Calculated properties

| crystal | symmetry | system | experiment | theory | result |
|---|---|---|---|---|---|
| MoMnO4 | Cmmm, No. 65 | - | MoMnO4 (C2/m): density 4.05 g/cm³ | PBEsol | density ρ 5.967 g/cm3; mean distance to the closest neighbouring atom 1.905 Å; cell length a 6.424 Å; unit-cell edge length b 6.611 Å; lattice parameter c 2.816 Å; ⟨d⟩ from the Mo site to its 6 NNs 1.973 Å |
| MgGe2O3 | P4mm | - | - | rev-vdW-DF2 | density ρ 3.954 g/cm3; mean distance to the closest neighbouring atom 2.024 Å; cell length a 3.732 Å; lattice parameter c 13.12 Å; ⟨d⟩ from the Ge site to its 4 NNs 2.104 Å |
| MgGeO2 | Pnma | - | - | rev-vdW-DF2 | density ρ 3.916 g/cm3; mean distance to the closest neighbouring atom 1.919 Å; cell length a 6.380 Å; unit-cell edge length b 3.397 Å; lattice parameter c 10.09 Å; ⟨d⟩ from the Mg site to its 5 NNs 2.054 Å |
| ordered Al0.5In1.5O3 | R-3, No. 148 | R3 configuration, 12% heteroatomic pairs | - | r2SCAN | density ρ 6.627 g/cm3; mean distance to the closest neighbouring atom 2.031 Å; cell length a 5.304 Å; lattice parameter c 28.84 Å |
| Pb2Zr2N3Br3 | Pmm2, No. 25 | - | - | PBE | density ρ 5.766 g/cm3; mean distance to the closest neighbouring atom 2.500 Å; cell length a 4.500 Å; unit-cell edge length b 13.51 Å; lattice parameter c 4.163 Å; Br-site bond distance averaged over the first neighbor shell 3.363 Å |
| MgNbOs2C4 | P4mm, No. 99 | - | - | PBE | density ρ 9.457 g/cm3; mean distance to the closest neighbouring atom 1.760 Å; cell length a 3.622 Å; lattice parameter c 7.306 Å; Nb-site bond distance averaged over the first neighbor shell 1.897 Å |
| YGaN2 | P-4m2, No. 115 | - | - | PBE | density ρ 5.182 g/cm3; mean distance to the closest neighbouring atom 2.091 Å; cell length a 3.500 Å; lattice parameter c 4.883 Å; ⟨d⟩ from the Y site to its 4 NNs 2.232 Å |
| PbHgTe2 | P-4m2 | - | - | PBEsol | density ρ 6.817 g/cm3; mean distance to the closest neighbouring atom 2.912 Å; cell length a 4.760 Å; lattice parameter c 7.129 Å; ⟨d⟩ from the Pb site to its 4 NNs 3.112 Å |